DFT results

## monoclinic Sc3GaN4 (space group C2/m)
HSEsol results
theoretical band gap: 1.58 eV

## MgScIrGe (space group F-43m)
DFT-r2SCAN results
ρ: 8.693 g/cm^3
average distance from each atom to its closest neighbor: 2.747 Å
lattice parameter along the a axis: 6.344 Å
⟨d_NN⟩ (Ge site, 8-fold coordination): 2.747 Å